Simulation summary

* surface reaction OCHNCH(O)CO_ads → OCHNCHCO_ads + O_ads on single-crystal Cu(111): harmonic transition-state theory on RPBE//rev-vdW-DF2 log₁₀ of the forward rate constant kf (s⁻¹) at 200 °C 1.1, log₁₀ of the forward rate constant kf (s⁻¹) at 300 °C 3.1, log₁₀ of the forward rate constant kf (s⁻¹) at 400 °C 4.5, log10 kb (s⁻¹ per site, unit coverages) at 300 °C 7.6
* anatase (titanium dioxide), Fe_Ti defect, charge +1, spin 3/2, about D2d symmetry, nucleus: Ti with 6 O at 1.88 to 2.01 Å, 3.04 Å from the atom with the most spin, mean of 4 alike: HSE06 hybrid DFT (remark: hardly checked against measurements for such a metal; a lower, rearranged state exists) isotropic hyperfine parameter a for ⁴⁷Ti -1.32 MHz, axial component of the ⁴⁷Ti hyperfine tensor, (A∥ − a_iso)/2 -0.27 MHz
* an O vacancy with added NH near the interface of amorphous Al2O3 on amorphous InGaZnO4, 0.7 Å into the amorphous InGaZnO4 from interface 2: HSE06 hybrid DFT (remark: one site in one model; the passivant doesn't stay bonded at the defect; includes a wider rearrangement of the stack; this method missed its lab check) thermodynamic transition level ε(+2/0) relative to the valence band maximum of amorphous InGaZnO4 1.46 eV
* amorphous InGaZnO4, In atom (bonded to 5 O; 3.19 Å from the defect) at interstitial H (charge -1; as H on metal; nearest metals Zn at 1.7 Å, In at 1.8 Å, Ga at 2.9 Å, Zn at 3.0 Å and In at 3.2 Å): r2SCAN meta-GGA (remark: such values missed their lab check, which had only other elements; a learned potential made the glass; usually not the lowest form at this charge; includes a lasting rearrangement of the glass) C_Q(¹¹⁵In) -229 MHz, EFG asymmetry parameter η 0.23
* bulk GaF3 in R-3c, etch reaction GaF3(s) + 2 PMe3(g) → GaF3(PMe3)2(g): ωB97M-V//r2SCAN+rVV10 (remark: only r2SCAN+rVV10 has a lab check's verdict) ΔE_overall per atom removed 0.37 eV
* gas-phase dissociative electron attachment e⁻ + RhMe(CO)3 → Rh(CO)3⁻ + CH3: r2SCAN-D4//ωB97X-D3(BJ) (remark: not checked against measurements) thermodynamic energy threshold E_thr at 0 K -0.32 eV
* Ru(0001), with a full layer of H in fcc hollows, O atom (in C3H7O; bonded to C, and to 3 Ru of the surface) of reacted acetone (turned into C3H7O (with H from the slab, on Ru)), coverage 0.99 per nm²: r2SCAN on r2SCAN+rVV10 geometries (remark: other products may be lower) Bader effective charge of oxygen in the ground state -1.03 e, q_Bader(O) with the core hole (hole charge included) -0.70 e, change in adsorbate Bader electron population from the ground state to the core-hole state (overestimates electron transfer) 0.57
* gaseous Sc(SiMe3)3: PBE0-D3(BJ) total dipole moment 3.59 D, HOMO level -5.55 eV, theoretical H-L gap 3.55 eV, ZPE 870.9 kJ mol⁻¹, standard absolute molar entropy, 298 K 722 J/(mol K), harmonic ν̃ of the most intense IR band 846 1/cm